First-principles data

LDA run on Mo3Ti2 in R-3m (remark: doubtful: it includes the strain energy of another functional's geometry) finished: ΔEf = -0.17 eV per atom
HISS run on Ge5PbRh8Si2 in Pm, distant dopant pair finished: density of states within about 0.4 eV of the Fermi energy = 0.332 states/eV per atom
vdW-DF-C09 run on antifluorite Mg2Ge in Fm-3m, Re substituting for Mg, 1 in 16 (remark: doubtful: the moment doesn't fit the electron count, so bands are partly filled on this k-mesh) finished: total spin magnetic moment of the cell = 1.37 μB, highest spin moment of any atom = 0.915 μB
PET-OMat-S (machine-learned potential) run on BeCd2ZnS4 in R3m, (11-20) surface, 9.6 Å film finished: surface formation energy = 0.19 J m⁻²
SOGGA run on Cd5Se4Te2Zn in Cm, neutral selenium vacancy (site 1 of 4), 36-atom supercell finished: calculated largest energy gap near the Fermi level = 0.989 eV, calculated HOMO-LUMO energy gap ΔEHL = 0.989 eV
N12 run on CsCl-type CoGa, gold incorporated on the cobalt sublattice, 1 of 16 replaced finished: substitution energy E_sub = 1.76 eV
HSE06 run on GaPdZr2 (110) in P4/mmm, 4.3 Å thick film finished: work function φ = 3.75 eV
HSE06 run on AuInNiSn (010) in C2/m, 8.3 Å thick film finished: work function φ = 4.33 eV
HSE06 run on CoFe2Ni5 in Cmmm finished: density of states within about 0.4 eV of the Fermi energy = 0.220 states/eV per atom, DOS spin polarization near EF = -0.98 %, highest spin moment of any atom = 3.507 μB, ΔH_mix relative to Co3Ni5 (Cmmm) and Fe3Ni5 (Cmmm) = -57.64 meV per atom
r2SCAN run on AuLaS2 in Pc, neutral sulfur vacancy (next to 2 Au), 32-site supercell, all Δμ = 0 relative to the elemental phases finished: energy of formation = 2.36 eV
MACE-MPA-0 (machine-learned potential) run on BaPd6Sb4 in P-6m2, germanium incorporated on the antimony sublattice (9-fold site), 1 of 12 replaced finished: substitution energy E_sub = 0.13 eV
LDA+U run on FFeO3Se in P21/c (remark: not the ground state) finished: calculated largest energy gap near the Fermi level = 1.671 eV, calculated HOMO-LUMO energy gap ΔEHL = 1.671 eV
HSE06 run on AgAuIn4 in I422 finished: ΔH_mix relative to AgIn2 (I4/mcm) and AuIn2 (I4/mcm) = -5.672 meV per atom
N12 run on Co3Al4 in C2/m finished: density of states within about 0.4 eV of the Fermi energy = 0.695 states/eV per atom
r2SCAN run on GaAlNAs in P2221, (110) surface, 10.7 Å film finished: average nearest-neighbor distance ⟨dNN⟩ = 2.037 Å, film thickness (nucleus to nucleus) = 9.914 Å, min. internuclear distance = 1.830 Å
PBEsol run on Ag2F8Rh in C2/m finished: lowest ω_opt(Γ) (< 0 if imaginary) = 23.68 cm^-1
r2SCAN run on Cu2HfS4Tl2 in C2/m finished: min. internuclear distance = 2.291 Å
HSE06 run on Rb2Cd2SSe2 in C2/m finished: atomic volume = 32.0 Å³/atom
SG4 run on chalcopyrite copper indium sulfide in I-42d, calcium incorporated on the copper sublattice, 1 of 8 replaced finished: substitution energy E_sub = -1.57 eV
HSE06 run on BaSrGa4O8 in P-31m, neutral O vacancy (2-fold site), 42-atom cell finished: calculated largest energy gap near the Fermi level = 3.750 eV, calculated HOMO-LUMO energy gap ΔEHL = 3.750 eV
MS-B86bl run on Ba3OSn in Imma finished: calculated HOMO-LUMO energy gap ΔEHL = 0.000 eV
r2SCAN run on AlBiSe in P21/m, free-standing 2D crystal, 2L finished: valence band maximum below the vacuum level = 4.50 eV
PBEsol run on Ca4InPd in C2/c finished: density of states within about 0.4 eV of the Fermi energy = 0.675 states/eV per atom
r2SCAN run on Rh6Ni5Pt3 in Amm2 finished: density of states within about 0.4 eV of the Fermi energy = 1.156 states/eV per atom, DOS spin polarization near EF = -25.69 %, highest spin moment of any atom = 0.968 μB